Simulation summary

molybdenum disilicide, step running along the [3-31] direction on the (110) facet, C11b structure, unreconstructed, one layer high by LDA on rescaled PBEsol geometries (remark: the same calculation in r2SCAN+rVV10 missed its lab check; not converged with the slab's thickness or the k-mesh) → ratio of this step's formation energy per unit length to that of the step along [1-10] 4.14